First-principles data

- Ta3NbCr3 [P-6m2]: r2SCAN mass density 12.21 g cm⁻³, average nearest-neighbor distance 2.589 Å, lattice parameter along the a axis 4.865 Å, c-axis length 5.252 Å, avg. distance from Ta to its 14 NNs 2.921 Å, avg. distance from Nb to its 14 NNs 2.985 Å
- PtSeS [P2/m, #10]: HSE06+D3 mass density 8.251 g cm⁻³, average nearest-neighbor distance 2.408 Å, lattice parameter along the a axis 6.240 Å, cell length b 3.602 Å, c-axis length 11.14 Å, cell angle beta (conventional cell) 100.3 °
- cesium hexafluorostannate [P-3m1, #164]: PBEsol mass density 4.831 g cm⁻³, average nearest-neighbor distance 2.238 Å, lattice parameter along the a axis 6.284 Å, c-axis length 5.010 Å, avg. distance from Cs to its 12 NNs 3.180 Å
- Sc2TlInSe4 [P2/m]: HSE06 mass density 5.800 g cm⁻³, average nearest-neighbor distance 2.862 Å, avg. distance from In to its 6 NNs 3.269 Å, avg. distance from Tl to its 6 NNs 3.276 Å
- ZrFeNiPd3 [R3m, #160]: r2SCAN mass density 9.424 g cm⁻³, average nearest-neighbor distance 2.616 Å, lattice parameter along the a axis 5.196 Å, c-axis length 11.87 Å, avg. distance from Ni to its 6 NNs 2.483 Å, avg. distance from Pd to its 6 NNs 2.559 Å
- Sc6Zn6SnSi2 [C2/m]: r2SCAN mass density 5.214 g cm⁻³, average nearest-neighbor distance 2.641 Å, lattice parameter along the a axis 7.677 Å, cell length b 13.15 Å, c-axis length 5.291 Å, cell angle beta (conventional cell) 93.86 °
- RbNaZnS2 [C2/c, #15]: HSE06 mass density 3.073 g cm⁻³, average nearest-neighbor distance 2.634 Å, lattice parameter along the a axis 8.186 Å, cell length b 11.71 Å, c-axis length 6.473 Å, cell angle beta (conventional cell) 124.0 °
- IrRuO4 [P2_1/c, #14]: r2SCAN mass density 10.26 g cm⁻³, average nearest-neighbor distance 1.984 Å, lattice parameter along the a axis 4.874 Å, cell length b 4.873 Å, c-axis length 4.870 Å, cell angle beta (conventional cell) 90.02 °
- Ta3Nb3B8 [P-1]: r2SCAN mass density 10.38 g cm⁻³, average nearest-neighbor distance 2.067 Å, lattice parameter along the a axis 4.551 Å, cell length b 4.551 Å, c-axis length 7.383 Å, avg. distance from Ta to its 7 NNs 2.420 Å
- Sc2In2Al3N7 [Cm]: HSE06 mass density 5.646 g cm⁻³, average nearest-neighbor distance 2.071 Å, lattice parameter along the a axis 9.739 Å, cell length b 4.426 Å, c-axis length 6.879 Å, cell angle beta (conventional cell) 98.54 °
- Li2FeCoO4 [Imm2, #44]: PBEsol mass density 4.905 g cm⁻³, average nearest-neighbor distance 1.959 Å, lattice parameter along the a axis 2.776 Å, cell length b 19.10 Å, c-axis length 4.920 Å, avg. distance from Co to its 6 NNs 1.909 Å
- Li2AlGaSe4 [Pc, #7]: PBEsol mass density 3.817 g cm⁻³, average nearest-neighbor distance 2.438 Å, lattice parameter along the a axis 6.789 Å, cell length b 8.314 Å, c-axis length 6.791 Å, cell angle beta (conventional cell) 104.5 °
- LuCl2Br [C2/m, #12]: r²SCAN+D3(BJ) mass density 4.527 g cm⁻³, average nearest-neighbor distance 2.626 Å, lattice parameter along the a axis 6.640 Å, cell length b 11.90 Å, c-axis length 6.389 Å, cell angle beta (conventional cell) 108.8 °
- Rb2K2LiAgAs2 [P-1, #2]: PBEsol mass density 3.471 g cm⁻³, average nearest-neighbor distance 2.974 Å, lattice parameter along the a axis 5.963 Å, cell length b 6.348 Å, c-axis length 6.686 Å, avg. distance from Li to its 2 NNs 2.503 Å
- Pd3NiSi2Ge2 [Pm, #6]: r2SCAN mass density 8.138 g cm⁻³, average nearest-neighbor distance 2.407 Å, lattice parameter along the a axis 5.565 Å, cell length b 3.485 Å, c-axis length 6.097 Å, cell angle beta (conventional cell) 90.25 °
- Ba2Au5Sb3 [P-4m2, #115]: r2SCAN mass density 9.853 g cm⁻³, average nearest-neighbor distance 2.900 Å, lattice parameter along the a axis 5.256 Å, c-axis length 9.911 Å, avg. distance from Sb to its 4 NNs 2.865 Å
- Hf4Pt4Zn3Cd [P-1]: r2SCAN mass density 14.35 g cm⁻³, average nearest-neighbor distance 2.679 Å, lattice parameter along the a axis 4.966 Å, cell length b 6.912 Å, c-axis length 6.915 Å, avg. distance from Zn to its 12 NNs 2.897 Å
- CoPt [P-1]: PBEsol mass density 16.29 g cm⁻³, average nearest-neighbor distance 2.553 Å, avg. distance from Co to its 12 NNs 2.625 Å; vs expt.: CoPt (P4/mmm): density = 15.5 g/cm³ (equiatomic permanent-magnet alloy)
- ordered Zr1.75Ti0.25O [P3m1, #156]: r2SCAN mass density 6.646 g cm⁻³, average nearest-neighbor distance 2.271 Å, lattice parameter along the a axis 6.478 Å, c-axis length 5.158 Å, avg. distance from Ti to its 3 NNs 2.201 Å, avg. distance from Zr to its 3 NNs 2.316 Å
- Al2Ga4SeS5 [Cm]: HSE06+D3 mass density 3.490 g cm⁻³, average nearest-neighbor distance 2.326 Å, lattice parameter along the a axis 18.77 Å, cell length b 3.613 Å, c-axis length 9.039 Å, cell angle beta (conventional cell) 117.4 °
- BaCoSeSO8 [Cm, #8]: r2SCAN mass density 4.200 g cm⁻³, average nearest-neighbor distance 1.695 Å, cell length b 5.398 Å, avg. distance from S to its 4 NNs 1.479 Å, avg. distance from Se to its 4 NNs 1.657 Å
- ZnPbSe2 [P4/mmm, #123]: r2SCAN mass density 7.274 g cm⁻³, average nearest-neighbor distance 2.898 Å, avg. distance from Pb to its 6 NNs 2.907 Å, avg. distance from Zn to its 6 NNs 2.907 Å
- La4PSeS2 [I-4m2, #119]: r2SCAN mass density 5.641 g cm⁻³, average nearest-neighbor distance 2.955 Å, lattice parameter along the a axis 5.990 Å, c-axis length 11.97 Å, avg. distance from Se to its 6 NNs 3.015 Å, avg. distance from S to its 6 NNs 2.992 Å
- Cd2Ir2AlSn3 [Cm, #8]: r2SCAN mass density 10.27 g cm⁻³, average nearest-neighbor distance 2.704 Å, lattice parameter along the a axis 9.807 Å, cell length b 4.037 Å, c-axis length 8.108 Å, cell angle beta (conventional cell) 91.00 °
- Mn4Fe7RhSi4 [P-43m]: PBEsol mass density 7.923 g cm⁻³, average nearest-neighbor distance 2.383 Å, lattice parameter along the a axis 5.573 Å, avg. distance from Fe to its 8 NNs 2.406 Å, avg. distance from Rh to its 8 NNs 2.467 Å
- SnGe2SiS8 [P2, #3]: HSE06 mass density 2.998 g cm⁻³, average nearest-neighbor distance 2.199 Å, lattice parameter along the a axis 5.747 Å, cell length b 9.165 Å, c-axis length 5.768 Å, cell angle beta (conventional cell) 90.00 °
- GaAl3AsP2Bi [Cm, #8]: HSE06 mass density 4.369 g cm⁻³, average nearest-neighbor distance 2.451 Å, lattice parameter along the a axis 8.101 Å, cell length b 8.110 Å, c-axis length 5.745 Å, cell angle beta (conventional cell) 90.11 °
- PtPdS4 [C2/m]: r²SCAN+D3(BJ) mass density 6.567 g cm⁻³, average nearest-neighbor distance 2.385 Å, avg. distance from Pd to its 6 NNs 2.393 Å
- CePd2In8 [C2/m]: PBEsol mass density 8.508 g cm⁻³, average nearest-neighbor distance 2.762 Å, lattice parameter along the a axis 12.69 Å, cell length b 4.818 Å, c-axis length 9.461 Å, cell angle beta (conventional cell) 120.9 °
- Zn2PbMnO6 [R3]: PBEsol mass density 7.471 g cm⁻³, average nearest-neighbor distance 1.947 Å, lattice parameter along the a axis 5.222 Å, c-axis length 13.80 Å, avg. distance from Zn to its 6 NNs 2.127 Å
- Fe5W3B8 [C2, #5]: r2SCAN mass density 10.41 g cm⁻³, average nearest-neighbor distance 2.026 Å, lattice parameter along the a axis 4.281 Å, cell length b 15.96 Å, c-axis length 4.283 Å, cell angle beta (conventional cell) 90.57 °
- BaSrGa6AlIn [Imm2, #44]: r2SCAN mass density 5.691 g cm⁻³, average nearest-neighbor distance 2.803 Å, lattice parameter along the a axis 6.460 Å, cell length b 6.464 Å, c-axis length 21.94 Å, avg. distance from Al to its 5 NNs 2.628 Å